Compound & Symmetry & System & Method & Result \\
\hline
orthorhombic PdNiGe$_{2}$ & Pmn2$_{1}$ & -1.2% biaxial strain in the (001) plane & GGA-PBEsol & DOS within ~0.2 eV of E$_{F}$ 0.319 states/eV per atom; strain energy 2.823 meV per atom; mean in-plane stress σ$_{∥}$ (positive = tensile) -2.500 GPa \\
cubic Mg$_{2}$AgCd & Fm$\bar{3}$m & at 2 GPa & WC & DOS within ~0.2 eV of E$_{F}$ 0.258 states/eV per atom; mean magnitude of the group velocity on the Fermi surface 13.22 10⁵ m/s \\
orthorhombic PbSrRu$_{2}$O$_{6}$ & Amm2 & - & revPBE & DOS within ~0.2 eV of E$_{F}$ 0.670 states/eV per atom \\
HfVS$_{4}$ & - & isolated sheet, -0.8% uniaxial strain in its plane, at right angles to a shortest lattice vector & GGA-PBE & DOS within ~0.2 eV of E$_{F}$ 0.467 states/eV per atom; near-E$_{F}$ spin polarization 93.21 %; maximum atom-resolved spin moment 1.057 μ_B; strain energy 0.532 meV per atom; uniaxial stress (tension positive) -0.578 N/m \\